1. Sb₃AsS₆ (Pmc2₁, orthorhombic), two-dimensional structure, 2-layer stack: LDA (remark: doubtful) VBM depth below vacuum 5.82 eV